crystal, system, functional, remark, log10 of the zero-point-corrected reverse rate per second (at 125 °C), log10 of the zero-point-corrected reverse rate per second (at 400 °C)
oxygen vacancy near the Al2O3/Si(001) interface, "0.5 Å into the amorphous Al2O3 from interface 2, the lower (001) face of Si against Al2O3, total charge +1, reaction: H in the O vacancy → the vacancy + H on a nearby anion", r2SCAN + transition-state theory with a kT/h prefactor, one path at one site in one model; the products have a lower arrangement; not checked against measurements, -5.4, 2.3
N vacancy in the interfacial region of pseudomorphic Al0.25Ga0.75N on GaN(0001), "1.6 Å into the GaN from interface 1, the Ga face, (0001), of GaN against Al0.25Ga0.75N, total charge +1, reaction: the N vacancy + H2 → 2 H on its cations", HISS + transition-state theory with a kT/h prefactor, one path at one site in one model; not checked against measurements, -14.6, -3.1
trivalent Ge center back-bonded to two Ge atoms and one O atom near the Ge(001)/GeO2 interface, "0.9 Å into the Ge from interface 1, total charge 0, reaction: among the atoms of Ge-H + HCl, a step that breaks Ge-H and O-H and forms Ge-Cl and H-H", r2SCAN+rVV10 + transition-state theory with a kT/h prefactor, one path at one site in one model; a more direct path may be much lower; the products have a lower arrangement; not checked against measurements, 11.0, 12.0
trivalent Si center back-bonded to two Si atoms and one O atom near the Si(001)/HfSiO4 interface, "0.7 Å into the Si from interface 1, the upper (001) face of Si against HfSiO4, total charge 0, reaction: Si-H + HCl → Si-Cl + H2", RPBE + transition-state theory with a kT/h prefactor, one path at one site in one model; the products have a lower arrangement; not checked against measurements, -2.8, 3.8
a Si dangling bond (backed by three O) near the interface of SiO2 on Si0.5Ge0.5(001) strained to Si, "3.6 Å into the amorphous SiO2 from interface 2, total charge 0, reaction: Si-H + HCl → Si-Cl + H2", r2SCAN+rVV10 + transition-state theory with a kT/h prefactor, one path at one site in one model; the products have a lower arrangement; not checked against measurements, -13.2, -2.3
an O vacancy near the interface of SiO2 on relaxed Si0.25Ge0.75(001), "0.1 Å into the Si0.25Ge0.75 from interface 1, total charge 0, reaction: Si-Si + HF → Si-F + H-Si", r2SCAN + transition-state theory with a kT/h prefactor, one path at one site in one model; an end point may not be fully relaxed; the path dips below its end; not checked against measurements, -7.8, 0.9
"near-interfacial V_O in model 2 of an amorphous HfO2/SiO2 bilayer, both layers amorphous", "1.0 Å into the amorphous HfO2 from interface 1, total charge 0, reaction: the O vacancy + H2 → 2 H on its cations", RPBE + transition-state theory with a kT/h prefactor, one path at one site in one model; the H2 is bound to the site; not checked against measurements, -2.2, 4.2
C dangling bond back-bonded to three Si atoms near the interface of SiO2 on the polar faces of 4H-SiC (model 3), "0.7 Å into the 4H-SiC from interface 2, the C face, (000-1), of 4H-SiC against SiO2, total charge +1, reaction: C-H → bare C + H in a nearby bond", r2SCAN + transition-state theory with a kT/h prefactor, one path at one site in one model; the bonds that change differ from those named; the products have a lower arrangement; the same calculation in HSE06 missed its lab check, 5.2, 8.6
interface-adjacent O vacancy for o-Hf0.5Zr0.5O2(100) on a-Al2O3, "2.3 Å into the amorphous Al2O3 from interface 1, total charge +1, reaction: H in the O vacancy → the vacancy + H on a nearby anion", HISS + transition-state theory with a kT/h prefactor, one path at one site in one model; the products have a lower arrangement; not checked against measurements, 1.3, 6.3
Si DB backed by three Si atoms near the Si(001)/HfO2 interface, "0.7 Å into the Si from interface 2, the lower (001) face of Si against HfO2, total charge 0, reaction: Si• + HF → Si-F + H", r2SCAN + transition-state theory with a kT/h prefactor, "one path at one site in one model; the released atom ends up bonded, not free; more than one step, with one saddle converged; a carrier stays in the bands, so the reacting atoms have another charge; not checked against measurements", 1.7, 6.5